First-principles data

- thenardite (Na2SO4), Cd on the Na site, 1 in 8: PBEsol theoretical largest energy gap near the Fermi level 2.696 eV, theoretical energy separation between the highest filled and lowest empty states 0.096 eV
- Hf2Sn2S3Te5 (Pm): r2SCAN+rVV10 DOS within ~0.4 eV of EF 0.256 states/eV per atom